Calculated properties

According to r²SCAN+rVV10, lithium dichromate (C2/c, #15) has a ρ_calc of 2.76 g/cm^3, a signed distance to the hull of all other phases (positive above) of -1 meV atom⁻¹ and a cohesive energy per atom of 4.79 eV atom⁻¹.

According to r²SCAN+rVV10, Ge2SiO6 (Pnma) has a ρ_calc of 5.26 g/cm^3, a signed distance to the hull of all other phases (positive above) of 124 meV atom⁻¹ and a cohesive energy per atom of 5.47 eV atom⁻¹.

According to r²SCAN, La8PtTa6MoO32 (P1) has a ρ_calc of 7.61 g/cm^3, a signed distance to the hull of all other phases (positive above) of 28 meV atom⁻¹ and a cohesive energy per atom of 7.03 eV atom⁻¹.

According to r²SCAN, Fe4Sm3Ge13 (P42/mmc, #131) has a ρ_calc of 7.73 g/cm^3, a signed distance to the hull of all other phases (positive above) of 142 meV atom⁻¹ and an electronic density of states at the Fermi level N(E_F) of 0.42 per eV per atom.

According to r²SCAN, AuYS2 (R-3m, #166) has a ρ_calc of 5.44 g/cm^3, a signed distance to the hull of all other phases (positive above) of 48 meV atom⁻¹ and a cohesive energy per atom of 4.86 eV atom⁻¹.

At the r²SCAN level, Ga5As7O25 (P3, #143) shows a ρ_calc of 4.35 g/cm^3, a signed distance to the hull of all other phases (positive above) of 53 meV atom⁻¹ and a cohesive energy per atom of 4.36 eV atom⁻¹.

At the r²SCAN+rVV10 level, zinc iodide (P1, #1) shows a ρ_calc of 4.91 g/cm^3 and a cohesive energy per atom of 2.17 eV atom⁻¹. When ZnI2 (I41/acd) is measured, the cohesive energy is 1.91 eV per atom (heats of formation). When ZnI2 (hexagonal) is measured, the density is 4.7364 g/cm³ (298 K).

At the r²SCAN+rVV10 level, InNaGeSe4 (P1, #1) shows a ρ_calc of 4.32 g/cm^3, a signed distance to the hull of all other phases (positive above) of 20 meV atom⁻¹ and a cohesive energy per atom of 3.35 eV atom⁻¹.

According to PBEsol, Zn8CuCa7O16 (Pmn21, #31) has a ρ_calc of 4.98 g/cm^3 and a signed distance to the hull of all other phases (positive above) of 67 meV atom⁻¹.

At the r²SCAN level, Ga2Nb3HS6 (P-3c1) shows a ρ_calc of 4.18 g/cm^3, a signed distance to the hull of all other phases (positive above) of 96 meV atom⁻¹ and a cohesive energy per atom of 4.69 eV atom⁻¹.

At the r²SCAN+rVV10 level, ordered Hg0.5Cd0.5P2 (Pc, #7) shows a ρ_calc of 5.28 g/cm^3, a signed distance to the hull of all other phases (positive above) of 26 meV atom⁻¹ and a cohesive energy per atom of 2.80 eV atom⁻¹.

At the r²SCAN+rVV10 level, InLiSeS (C2/m, #12) shows a ρ_calc of 4.05 g/cm^3, a signed distance to the hull of all other phases (positive above) of 50 meV atom⁻¹ and a cohesive energy per atom of 3.54 eV atom⁻¹.

According to r²SCAN, defect chalcopyrite zinc aluminum telluride has a ρ_calc of 4.81 g/cm^3, a signed distance to the hull of all other phases (positive above) of -15 meV atom⁻¹ and a cohesive energy per atom of 3.11 eV atom⁻¹. In experiments on it, the density is 4.95 g/cm³ (defect chalcopyrite, structure assignment uncertain).

At the r²SCAN+rVV10 level, MgK2Cl4 (Fd-3m, #227) shows a ρ_calc of 1.96 g/cm^3, a signed distance to the hull of all other phases (positive above) of 78 meV atom⁻¹ and a cohesive energy per atom of 3.49 eV atom⁻¹.

According to PBEsol, Re7Zr2N14 (C2221, #20) has a ρ_calc of 10.66 g/cm^3, a signed distance to the hull of all other phases (positive above) of -88 meV atom⁻¹ and an electronic density of states at the Fermi level N(E_F) of 0.10 per eV per atom.

According to r²SCAN, 2H-tantalum diselenide has a ρ_calc of 8.01 g/cm^3. Experimentally, it has a density of 8.669 g/cm³ (2H).

At the r²SCAN level, Ir4TaGe (Cm, #8) shows a ρ_calc of 18.95 g/cm^3, a cohesive energy per atom of 7.20 eV atom⁻¹ and an electronic density of states at the Fermi level N(E_F) of 0.322 per eV per atom.

At the r²SCAN+U level, V4CaO8 (Cm, #8) shows a ρ_calc of 4.25 g/cm^3 and a signed distance to the hull of all other phases (positive above) of 99 meV atom⁻¹.

At the r²SCAN level, TiMoN2 (P-6m2) shows a ρ_calc of 7.26 g/cm^3, a signed distance to the hull of all other phases (positive above) of 77 meV atom⁻¹, a cohesive energy per atom of 6.14 eV atom⁻¹ and an electronic density of states at the Fermi level N(E_F) of 0.26 per eV per atom.

At the r²SCAN+rVV10 level, half-Heusler PdZrGe shows a ρ_calc of 7.85 g/cm^3, a signed distance to the hull of all other phases (positive above) of 120 meV atom⁻¹ and a cohesive energy per atom of 5.67 eV atom⁻¹.

According to r²SCAN+rVV10, Bi7RuO8(NO3)8 (Cm) has a ρ_calc of 5.93 g/cm^3, a signed distance to the hull of all other phases (positive above) of 79 meV atom⁻¹ and a cohesive energy per atom of 3.94 eV atom⁻¹.

According to r²SCAN, Si4O5(PO4)2 (P1) has a ρ_calc of 2.32 g/cm^3, a signed distance to the hull of all other phases (positive above) of 25 meV atom⁻¹ and a cohesive energy per atom of 6.01 eV atom⁻¹.

At the r²SCAN level, TcIn3Ba4O12 (Im-3m, #229) shows a ρ_calc of 6.71 g/cm^3, a signed distance to the hull of all other phases (positive above) of -20 meV atom⁻¹ and a cohesive energy per atom of 5.10 eV atom⁻¹.

At the r²SCAN level, Zr6O2N5 (R-3m, #166) shows a ρ_calc of 6.85 g/cm^3, a signed distance to the hull of all other phases (positive above) of 94 meV atom⁻¹, a cohesive energy per atom of 7.18 eV atom⁻¹ and an electronic density of states at the Fermi level N(E_F) of 0.32 per eV per atom.

According to r²SCAN+rVV10, BHS (R3m, #160) has a ρ_calc of 1.90 g/cm^3, a signed distance to the hull of all other phases (positive above) of 34 meV atom⁻¹ and a cohesive energy per atom of 4.29 eV atom⁻¹.

According to r²SCAN+rVV10, GeSi7 (P63mc) has a ρ_calc of 2.75 g/cm^3, a signed distance to the hull of all other phases (positive above) of 16 meV atom⁻¹ and a cohesive energy per atom of 4.71 eV atom⁻¹.

At the r²SCAN level, AlIr4Ti3 (I4/mmm, #139) shows a ρ_calc of 13.38 g/cm^3, a signed distance to the hull of all other phases (positive above) of 51 meV atom⁻¹, a cohesive energy per atom of 6.73 eV atom⁻¹ and an electronic density of states at the Fermi level N(E_F) of 0.62 per eV per atom.

According to r²SCAN, Dy2MgHfO6 (P21/c) has a ρ_calc of 8.60 g/cm^3 and a signed distance to the hull of all other phases (positive above) of 34 meV atom⁻¹.

At the r²SCAN level, Ga2MgN2 (P3m1, #156) shows a ρ_calc of 5.00 g/cm^3, a signed distance to the hull of all other phases (positive above) of 122 meV atom⁻¹ and a cohesive energy per atom of 3.94 eV atom⁻¹.

According to r²SCAN, Sn2Sc2Mg2O9 (P-3c1, #165) has a ρ_calc of 5.01 g/cm^3, a signed distance to the hull of all other phases (positive above) of 43 meV atom⁻¹ and a cohesive energy per atom of 5.69 eV atom⁻¹.

At the r²SCAN+rVV10 level, Ti3HfMg4N8 (C2/m, #12) shows a ρ_calc of 5.47 g/cm^3, a signed distance to the hull of all other phases (positive above) of 20 meV atom⁻¹ and a cohesive energy per atom of 5.83 eV atom⁻¹.

According to r²SCAN, GdBiV5O18P (P1, #1) has a ρ_calc of 4.19 g/cm^3, a signed distance to the hull of all other phases (positive above) of 60 meV atom⁻¹ and a cohesive energy per atom of 5.75 eV atom⁻¹.